{"formula": "CH2CH2OH adsorbed on Ir(111) precovered with 2.9 PF3 per nm²", "case": "1.03 nm² cell", "xc": "r²SCAN+rVV10//rev-vdW-DF2", "remark": "the same calculation in rev-vdW-DF2 missed its lab check on clean surfaces", "formation energy referenced to gas-phase CH4, H2O and H2 [eV]": 1.12, "change in adsorption energy relative to the clean surface (positive = weaker binding) [eV]": 0.02}
{"formula": "isolated Zn atom on free-standing monolayer octahedral (1T) PtSe2 with one Pt site vacant", "case": "at the first-order saddle point of the penetration path", "xc": "r²SCAN+rVV10", "remark": "the spin state depends on the k-mesh; the highest hop lies on one face, not in the crossing", "Hirshfeld spin moment of Zn [Bohr magnetons]": 0.06, "N↑ − N↓ [Bohr magnetons]": 0.0}
{"formula": "polar orthorhombic hafnia", "sg": "#29", "case": "Ti on the Hf site complexed with an O vacancy, charge -2, spin 1, on the O site with 4 Hf at a mean 2.18 Å, about C1 symmetry, nucleus: Hf with 6 O at 2.06 to 2.32 Å, 3.32 Å from the atom with the most spin", "xc": "r²SCAN on HSE06 geometries", "remark": "the electron may be partly the host's own", "site spin magnetisation (Voronoi-cell integration) [electrons]": 0.041}
{"formula": "InSb (F-43m) with Te replacing 6.25% of the Sb atoms (9.0×10²⁰ cm⁻³)", "case": "neutral dopant superlattice, r2SCAN+rVV10 cell parameters of the undoped host", "xc": "DFT-r2SCAN", "remark": "not checked against measurements; rough, as the carriers share unlike valleys", "mean linear eigenstrain of the cell [%]": 0.411, "linear lattice strain per unit dopant concentration [Å^3]": 4.56, "computed band gap change due to dopant-induced lattice strain alone [eV]": -0.075}
{"formula": "bilayer In2S3 in the α-In2Se3 structure, fourfold sides facing inward, on the sliding path from AcBbA BcCaB to AcBbA CaAbC stacking", "case": "P⊥ = 8 GPa, sites bottom → top, anions uppercase", "xc": "rev-vdW-DF2", "remark": "not checked against measurements; a layer's own planes slip at some shifts, so it may keep its form only by symmetry", "lattice parameter fixed to that of the isolated monolayer [angstrom]": 3.891, "change in the electrostatic potential step (top vacuum minus bottom vacuum) [mV]": -92.1, "switchable P_2D (half the absolute change in vertical dipole per area) [pC/m]": 0.408}
{"formula": "bare TiN(100) surface", "case": "Cl atom (bonded to In, and to Ti of the surface; one of 3 alike) of intact adsorbed InCl3, adsorbate coverage of 0.86 per nm²", "xc": "r²SCAN ΔSCF on r²SCAN+rVV10 geometries", "remark": "not checked against measurements; partly dissociated, with a bond stretched by over 18%", "BE(Cl 2p3/2) + Φ(adsorbate-free surface) − BE(Cl 2p3/2, Cl bonded to In in InCl3 gas) [eV]": -4.72, "Cl 2p3/2 BE shift, initial-state part (adsorbate-free surface WF added, reference: Cl bonded to In in gas-phase InCl3) [eV]": -2.60, "electronic relaxation part of the work-function-corrected chlorine 2p3/2 XPS shift vs. Cl attached to In in InCl3 vapour (Φ of the adsorbate-free surface added) [eV]": -2.12}
{"formula": "indium gallium zinc oxide", "sg": "#160", "case": "Sb on the Zn site, ordered cell, defect charge +2, 1 unpaired spin", "xc": "HSE06 (partly with r²SCAN force constants) + T-matrix", "remark": "not checked against measurements; the defect's scattering is probably a little low; a charged defect's resonance can depend on the cell's size; leaves out scattering by the defect's spin or reorientation; the real, disordered material conducts heat much less well", "lowest resonance frequency of phonon scattering from scattering phase shifts, sharp and broad resonances alike [THz]": 1.5}
{"formula": "HfSiO4", "sg": "I41/amd", "case": "interstitial Co, in the growth that favours it most, with chemical potentials relative to the elements of 0 eV for Co", "xc": "r²SCAN with HSE06 band edges", "remark": "a lower state may be missing; not checked against measurements", "formation energy (charge +2, Fermi level at VBM) [eV]": -3.23, "formation energy (charge +1, Fermi level at VBM) [eV]": -0.39, "formation energy (charge 0, Fermi level at VBM) [eV]": 4.83, "formation energy (charge -1, Fermi level at VBM) [eV]": 10.35, "formation energy (charge -2, Fermi level at VBM) [eV]": 16.77, "formation energy (charge -3, Fermi level at VBM) [eV]": 23.08}
{"formula": "hexagonal germania", "case": "Al on the Ge site, charge +1, spin 1, about C2 symmetry, nucleus: Ge with 4 O at 1.71 to 1.86 Å, 1.86 Å from the atom with the most spin, mean of 2 alike", "xc": "DFT-HSE06", "remark": "the isotropic part lacks core polarization", "⁷³Ge Fermi contact hyperfine interaction [MHz]": 5.78, "b(⁷³Ge) (hyperfine tensor with A∥ = a + 2b) [MHz]": 0.18}
{"formula": "amorphous In-Ga-Zn oxide (In:Ga:Zn = 1:1:2)", "case": "O atom (bonded to 1 In, 1 Ga and 1 Zn; 3.34 Å from the defect) at an O vacancy (charge 0; the missing O was bonded to 1 In, 1 Ga and 2 Zn; nearest metals Zn at 1.8 Å, In at 1.9 Å, Zn at 1.9 Å, Ga at 2.5 Å and Zn at 3.4 Å)", "xc": "LAK on r²SCAN geometries", "remark": "such values missed their lab check; a learned potential made the glass", "¹⁷O quadrupole coupling constant (C_Q) [MHz]": 5.24}
{"formula": "(110)Si/SiO2 structure", "case": "added O atom (bonded to 2 Si at 1.61 to 1.65 Å with an angle of 138°; 0.7 Å into the Si from the interface) at interstitial O (charge 0; 0.7 Å into the Si from the interface) in a stack", "xc": "r²SCAN ΔSCF on HSE06 geometries", "remark": "atoms' shifts narrowly missed their lab check; one small model of the interface; includes this model's interface dipole", "O 1s BE shift (reference: mean peak position inside the amorphous SiO2, defect absent) [eV]": -1.52}
{"formula": "bare Al(111)", "case": "W atom (bonded to 5 Cl, and to 4 Al of the surface) of intact adsorbed WCl5, coverage 0.91 per nm²", "xc": "r²SCAN ΔSCF on r²SCAN+rVV10 geometries", "remark": "not checked against measurements; may be in another magnetic state; less sure for a transition metal in a compound", "work-function-corrected W 4f7/2 binding energy shift vs. W with 6 bonded F neighbours in WF6 vapour (Φ of the adsorbate-free surface added) [eV]": -10.32, "initial-state W 4f7/2 binding energy shift (vs. W bound to 6 F in gaseous WF6, work function of the adsorbate-free surface added) [eV]": -5.52, "final-state (FS) term of the W 4f7/2 CLS (ref. W bound to 6 F in WF6 gas, adsorbate-free surface WF added) [eV]": -4.80}
{"formula": "amorphous SiO2 with 1.4 free OH per nm²", "case": "one impact of a neutral 25 eV O atom, incident along the normal, aimed at a point 0.1 Å from the highest Si atom, on a line that passes 1.28 Å from O at the top and 1.96 Å from H 0.1 Å above the top, slab at 0 K, at the moment of the greatest force on the projectile", "xc": "RPBE on r²SCAN geometries", "remark": "not checked against measurements; one trajectory, not a mean; a learned potential made the glass", "potential energy referenced to the undisturbed surface and a distant projectile [eV]": 17.34}
{"formula": "Mo(CH2CHCH2)4* + H* → Mo(CH2CHCH2)3* + CH3CHCH2* on Mo(110) (11.4 H/nm² precoverage)", "case": "lateral cell area: 1.75 nm²", "xc": "harmonic transition-state theory on RPBE//rev-vdW-DF2", "remark": "the barrier may be too high, as the path starts above the reactants' lowest state; an earlier saddle may be higher; may be too fast, as any rise to the separated fragments isn't counted", "log10 of the forward rate constant in s⁻¹ at 200 °C, per site at unit coverages": -8.8, "log10 of the forward rate constant in s⁻¹ at 300 °C, per site at unit coverages": -4.8, "log10 of the forward rate constant in s⁻¹ at 400 °C, per site at unit coverages": -2.1}
{"formula": "uncovered (0001) face of ruthenium", "case": "band of the antisymmetric deformation of CH3 bonded to N (mixed with the umbrella of CH3 bonded to N; the higher in wavenumber of 2 such; 16 modes per cell) at the reacting site after the step Ta(NMe2)5 → Ta(NMe2)4* + NMe2*, A_cell = 1.0 nm²", "xc": "rev-vdW-DF2", "remark": "such values missed their lab check in r2SCAN+rVV10; the product may have lower forms", "intensity-weighted mean harmonic frequency [1/cm]": 1439}
{"formula": "NbAl3", "sg": "I4/mmm", "case": "Ta migration by the vacancy mechanism, on Al's site, paired with a vacancy of Al, rich limits set by the pure elements or spontaneous vacancies, ignoring other compounds", "xc": "DFT-r2SCAN", "remark": "this method missed its lab check; an upper bound; diffusion in real samples may be far faster", "activation energy of diffusion with equilibrium vacancies, Nb-rich [eV]": 2.76, "activation energy of diffusion with equilibrium vacancies, Al-rich [eV]": 3.40}
{"formula": "dissociation of adsorbed MoF5 into adsorbed MoF4 and F on the Cl-covered, Si-terminated Mo3Si(110) surface (7.4 Cl nm⁻²)", "case": "lateral cell area: 1.35 nm²", "xc": "harmonic transition-state theory on RPBE//rev-vdW-DF2", "remark": "the saddle has no imaginary mode on a rigid slab; the layer rearranges into a higher form than its reference, and a lower one may exist; any barrier to entering the layer is left out; may be too fast, as any rise to the separated fragments isn't counted", "decadic logarithm of the reactive sticking coefficient at 300 °C in the absence of blocking by the layer": -21.7}
{"formula": "wurtzite AlN", "sg": "P63mc", "case": "interstitial O, net spin 0 μB at charge 0 and 1 μB at charge -1", "xc": "DD-r²SCAN + one-dimensional multiphonon theory with HSE06 coupling", "remark": "one charge is never the lowest (negative U); the carrier changes its orbital on the way; one vibration describes it poorly; from an extrapolated curve; such values missed their lab check badly, and real capture can be far faster", "electron trapping cross-section at room temperature, direct multiphonon mechanism, trap charge 0 before capture [cm²]": 6.9e-22}
{"formula": "amorphous Si3N4 terminated with 4.3 F and 4.3 NH per nm²", "case": "surface Si atom (bonded to 3 N, and to F of the adsorbate; 2.1 Å below the adsorbate-free surface's top heavy atom) beside reacted WF6 (split into F5W (on N) and F (on Si)), adsorbate coverage of 0.86 per nm²", "xc": "r²SCAN on r²SCAN+rVV10 geometries", "remark": "one small patch, and a learned potential made the glass; the surface is metastable, as it has a lower form; other products may be lower", "ground-state QTAIM charge of Si [e]": 3.13, "Bader charge of Si with the core hole (hole charge included) [e]": 3.19}
{"formula": "homogeneous gas-phase protolytic reaction between Nb(CH3)3Cl2 and N2H4 producing Nb(NH2NH)(CH3)2Cl2 and CH4", "xc": "r²SCAN-D4//ωB97X-D3(BJ)", "remark": "the same calculation in ωB97M-V missed its lab check on transition metals' reaction enthalpies", "enthalpy of reaction at 298 K [kJ mol⁻¹]": -163.1}
{"formula": "Ga_i point defect near the interface of a-HfO2 on a-In3GaZn2O8", "case": "0.6 Å into the amorphous In3GaZn2O8 from interface 2, bonded to 6 O at charge +3", "xc": "DFT-HSE06", "remark": "one site in one model; shallow levels aren't counted; includes a wider rearrangement of the stack", "stable charge state across the a-In3GaZn2O8 band gap [e]": 3}
{"formula": "otherwise H-covered Si(001)-2×1", "case": "reaction Si2Cl6(g) → Si2Cl5* + Cl* (dissociative adsorption) at neighbouring atoms of two dimers in one row (bare Si and bare Si), 2.36 nm² cell", "xc": "r²SCAN+rVV10", "product-state bond length of the newly formed Si–Si bond [angstrom]": 2.35, "length of the newly formed Cl-Si bond in the product [angstrom]": 2.08}
{"formula": "amorphous In-Ga oxide (In:Ga = 3:1)", "case": "O atom (neighbours In at 2.06 Å (which has 6 O), In at 2.11 Å (6 O), In at 2.20 Å (6 O), In at 2.27 Å (5 O)), defect-free, quenched sample 5", "xc": "r²SCAN ΔSCF", "remark": "not checked against measurements; a learned potential made the glass", "core-electron binding energy shift ΔCEBE of O 1s from the O mean in the defect-free film [eV]": 0.22}
{"formula": "SiO2/GaN structure with polar interfaces", "case": "O atom (bonded to 1 Si at 1.58 Å and 1 Ga at 1.85 Å with an angle of 115°; 2.6 Å from the defect's centre; 1.4 Å into the amorphous SiO2 from the interface at the N face (000-1) of GaN) at an O vacancy (charge 0; 1.7 Å into the amorphous SiO2 from the interface at the N face (000-1) of GaN) in a stack", "xc": "r²SCAN ΔSCF on HSE06 geometries", "remark": "atoms' shifts narrowly missed their lab check; one small model of the interface", "defect-induced shift in the O 1s binding energy of the same atom [eV]": -0.23}